Computed values

A complex of the aluminum vacancy and germanium substituting for aluminum in α-Al₂O₃ [R3̄c, no. 167] (charge +1, spin 3/2, about C3 symmetry, nucleus: Al with 6 O at 1.84 to 1.99 Å, 1.87 Å from the atom with the most spin, mean of 3 alike) was studied in PBEsol on HSE06 geometries (remark: a state with opposed spins is lower; the ground state is unsure), where its ²⁷Al quadrupolar coupling constant equals -1.77 MHz and its atomic spin population (Voronoi partitioning) equals -0.003 electrons. A complex of an interstitial hydrogen atom and the nitrogen vacancy in 2H-AlN (charge +1, spin 1/2, about C1 symmetry, nucleus: Al with 3 N at 1.85 to 1.89 Å, with the most spin) was studied in DD-PBE0 on HSE06 geometries (remark: this charge is never the stable one), where its ²⁷Al quadrupolar coupling constant equals 14.9 MHz and its atomic spin population (Voronoi partitioning) equals 0.237 electrons.